Computed values

CuCrTiO4 (space group P21) | r²SCAN+U | mean atomic volume: 10.4 Å3/atom